First-principles data

Ta4C3N (space group Fmm2) by PBEsol => lattice parameter along the a axis 5.711 Å, unit-cell parameter b 6.000 Å, lattice parameter c 10.38 Å, density ρ 14.45 g cm⁻³, mean nearest-neighbour distance 2.232 Å, d_min(N–first shell) 2.238 Å
CdNi2Br6, sheet, +2% uniaxial strain in its plane, at right angles to a shortest lattice vector by PBEsol => lattice parameter along the a axis 3.683 Å, unit-cell parameter b 19.91 Å, mean nearest-neighbour distance 2.543 Å, geometric thickness (center to center of the outermost atoms) 3.024 Å, d_min(Br–first shell) 2.505 Å, first-shell Br bond distance (max.) 2.794 Å